Computed values

With HSE06, we obtain for B4PAs2Sb (Pmm2, No. 25) a calculated largest energy gap near the Fermi level of 1.259 eV and a calculated E_gap (HOMO-LUMO) of 1.259 eV.